Crystal & Space group & Case & Method & Remark & Result \\
\hline
AuAg9In2 & P4/mmm & neutral V_{In} defect, 24-atom simulation cell, with respect to the elemental phases & revPBE+D3(BJ) & doubtful: it includes the strain energy of another functional's geometry & defect formation enthalpy ΔHf 1.59 eV \\
Cd4S2SeTe & R3m & - & GGA-PBEsol & - & stiffness matrix element C33 83.29 GPa; stiffness matrix element C44 12.89 GPa \\